Computed values

crystal, space group, functional, average volume per atom [A^3/atom]
Rh2TiSb, No. 139, r²SCAN, 15.6
Sc7Pd2Se2, No. 44, r²SCAN, 20.7
Mg5Ga3, Cmmm, r²SCAN, 19.4
HgAlTeI, P3m1, r2SCAN+rVV10, 35.5
Cs2Li12Te7, P-3, r2SCAN+rVV10, 25.0
BaScO(AsO4), No. 15, r²SCAN, 14.7
ScPd2AgAl2, P-3m1, r²SCAN, 16.4
Zn2Ga5Al, No. 71, r²SCAN, 16.6
Au2(Se6)(AsF6)2, No. 2, r2SCAN+rVV10, 16.9
C7H6BrNO, P21/c, r2SCAN+rVV10, 10.6
C15H15Br2Cu2N3O3, P-1, r2SCAN+rVV10, 10.2
Ga2GeO4F2, No. 62, r²SCAN, 10.9